DFT results

Crystal & Space group & System & Theory & Result \\
\hline
TaMoB & Cmcm & (021) surface & r2SCAN & surface energy per unit area 3.61 J/m² \\
Ca2Ta2O7 & Fd-3m & (111) surface & r2SCAN & surface energy per unit area 1.55 J/m² \\
Ba2MnGe2O7 & P-421m & (102) surface & r²SCAN+U & surface energy per unit area 0.90 J/m² \\
thortveitite-type scandium pyrogermanate & - & - & r2SCAN & minimum directional electron effective mass 1.73 m0; m*e along the heaviest axis 3.44 m0; DOS effective mass of electrons mde 2.78 m0; energy separation to the next conduction band at the CBM 0.53 eV; smallest vertical gap to the next band up among states near the conduction band edge 0.26 eV; energy of the lowest opposite-spin conduction state above the conduction band minimum 0.00 eV \\
Ge6 Mo1 Ti2(201) surface & C222, No. 21 & - & r2SCAN & E_vac − EF 4.29 eV \\
Er1 N2 Nb1 & R-3m, No. 166 & - & r2SCAN & ΔHf -1.64 eV atom⁻¹ \\
F5 Hf1 Tl1 & P21/c, No. 14 & - & r2SCAN & total magnetic moment per atom 0.00 Bohr magnetons per atom \\
4H-barium manganite & - & - & r²SCAN+U & shear modulus 83 GPa; modulus of elasticity 206 GPa \\
Y3MgAl2 & P-3m1 & - & r2SCAN & calculated electronic band gap 0.00 eV \\
PdO2 (palladium dioxide) & Pnnm, No. 58 & - & r2SCAN & calculated electronic band gap 0.43 eV \\
Cu1 Hg2 In1 Se4 & I-42m, No. 121 & - & r²SCAN+rVV10 & mean atomic volume 26.5 Å³ per atom \\
Li3 Na1 O4 Si1 & I4/m, No. 87 & - & r2SCAN & ρ 2.52 g/cm^3; decomposition energy ΔEd (compound minus competing phases) 12 meV per atom; cohesive energy per atom 4.93 eV atom⁻¹ \\